Computed values

[DD-PBE0 on HSE06 geometries] o-HfO₂ (space group Pca2₁, no. 29), Mg_Hf–C_O complex, charge +1, spin 1/2, on the O site with 3 Hf at a mean 2.10 Å, about C1 symmetry, nucleus: Mg with 6 O at 1.96 to 2.34 Å and 1 C at 2.22 Å, part of the defect, 2.22 Å from the atom with the most spin (remark: the electron may be partly the host's own): net spin on the atom (in its Voronoi cell) = 0.022 electrons
[r²SCAN on HSE06 geometries] 4H-SiC, Hg_Si center, 4H polytype, charge 0, spin 1, on the hexagonal site of Si, about Cs symmetry, nucleus: C with 3 Si at 1.84 to 1.86 Å and 1 Hg at 2.19 Å, 3.54 Å from the atom with the most spin, mean of 2 alike: net spin on the atom (in its Voronoi cell) = 0.362 electrons
[DFT-HSE06] HfZrO4 (space group Pc), Sc on Hf's site next to Sr on Hf's site, polar orthorhombic phase, Hf and Zr in alternate (001) planes, charge 0, spin 1/2, about C1 symmetry, nucleus: Sc with 7 O at 2.02 to 2.27 Å, part of the defect, 3.75 Å from the atom with the most spin (remark: a lower, rearranged state exists): net spin on the atom (in its Voronoi cell) = 0.000 electrons
[r²SCAN on HSE06 geometries] w-AlN, v_N–Ga_Al complex, charge +2, spin 1/2, about Cs symmetry, nucleus: Al with 4 N at 1.87 to 1.91 Å, 3.02 Å from the atom with the most spin, mean of 2 alike: net spin on the atom (in its Voronoi cell) = 0.004 electrons
[PBEsol on HSE06 geometries] diamond-cubic Ge (space group Fd-3m), Al on Ge's site next to N on Ge's site, at the measured lattice, charge -1, spin 1/2, about Cs symmetry, nucleus: Ge with 4 Ge at 2.45 Å, 6.22 Å from the atom with the most spin (remark: this charge is never the stable one): net spin on the atom (in its Voronoi cell) = 0.018 electrons
[DD-PBE0 on HSE06 geometries] c-Si, Bi_Si–Au_Si complex, charge +1, spin 3/2, about C3v symmetry, nucleus: Si with 4 Si at 2.35 to 2.36 Å, 5.92 Å from the atom with the most spin, mean of 6 alike (remark: the ground state is unsure): net spin on the atom (in its Voronoi cell) = 0.032 electrons
[DFT-HSE06] HfSiO₄ (space group I4₁/amd, no. 141), Bi_Hf center, charge 0, spin 1/2, about D2d symmetry, nucleus: Hf with 8 O at 2.09 to 2.26 Å, 6.6 Å from the atom with the most spin, mean of 4 alike: net spin on the atom (in its Voronoi cell) = 0.001 electrons, net d spin on the atom (in its PAW sphere) = 0.001 electrons
[PBEsol on HSE06 geometries] zinc blende Si₀.₅Ge₀.₅, Cd_Si center, an ordered alloy, charge -1, spin 1/2, about Cs symmetry, nucleus: Ge with 4 Si at 2.39 to 2.40 Å, 3.79 Å from the atom with the most spin (remark: sensitive to the k-mesh): net spin on the atom (in its Voronoi cell) = 0.025 electrons
[r²SCAN on HSE06 geometries] A-La₂O₃, Oᵢ–Zr_La complex, charge 0, spin 1/2, about Cs symmetry, nucleus: La with 7 O at 2.33 to 2.91 Å, 5.29 Å from the atom with the most spin (remark: this charge is never the stable one): net spin on the atom (in its Voronoi cell) = 0.000 electrons
[DFT-HSE06] zinc blende GaAs (space group F-43m, no. 216), v_Ga–B_Ga complex, charge 0, spin 3/2, about Cs symmetry, nucleus: Ga with 4 As at 2.44 to 2.49 Å, 2.49 Å from the atom with the most spin, mean of 2 alike (remark: the ground state is unsure): net spin on the atom (in its Voronoi cell) = 0.015 electrons, net s spin on the atom (in its PAW sphere) = -0.003 electrons, net p spin on the atom (in its PAW sphere) = 0.004 electrons, net d spin on the atom (in its PAW sphere) = 0.009 electrons
[r²SCAN on HSE06 geometries] 3C-GaP, As_Ga center, charge -1, spin 1/2, about C3v symmetry, nucleus: Ga with 4 P at 2.35 to 2.37 Å, 3.14 Å from the atom with the most spin, mean of 3 alike: net spin on the atom (in its Voronoi cell) = 0.008 electrons
[PBEsol on HSE06 geometries] monoclinic ZrO₂ (space group P2₁/c, no. 14), Ti_Zr–Ca_Zr complex, charge -1, spin 1/2, about C1 symmetry, nucleus: Ti with 6 O at 1.84 to 2.15 Å, part of the defect, 2.83 Å from the atom with the most spin (remark: this charge is never the stable one): net spin on the atom (in its Voronoi cell) = -0.015 electrons
[DFT-HSE06] tetragonal rutile SnO₂, Ru_Sn center, charge +1, spin 3/2, about D2h symmetry, nucleus: Ru with 6 O at 1.95 to 1.98 Å, part of the defect and with the most spin: net spin on the atom (in its Voronoi cell) = 2.169 electrons, net s spin on the atom (in its PAW sphere) = 0.010 electrons, net p spin on the atom (in its PAW sphere) = 0.007 electrons, net d spin on the atom (in its PAW sphere) = 2.129 electrons